Calculated properties

When SnY4SbS2 (P2/m) ((010)-plane biaxial strain: -2.4%) is calculated with r2SCAN meta-GGA, the average volume per atom is 24.8 A^3/atom.
When Ge7C (P-43m) is calculated with r2SCAN meta-GGA, the unit-cell edge length a is 5.409 Å, the ρ is 5.462 g/cm³, the average nearest-neighbor distance ⟨dNN⟩ is 2.232 Å, the shortest Ge nearest-neighbour distance is 2.116 Å and the maximum distance from Ge to its first-shell neighbors is 2.427 Å.
We ran rVV10 on MnH2 (I4/mmm) (P = 10 GPa) (remark: not the ground state) and found that its net spin moment is 0.00 μ_B/atom.
When Al5GaAs6 (Pmm2) ((001)-plane biaxial strain: -1.2%) is calculated with HSE06@PBE, the theoretical bandgap energy is 1.98 eV.